We ran DFT-r2SCAN on Cs2Rb2V2O7 (C2/m) and found that its mean Bader charge (Cs) is 0.87 e, its mean Bader charge (Rb) is 0.88 e, its mean Bader charge (V) is 2.21 e and its mean Bader charge (O) is -1.13 e.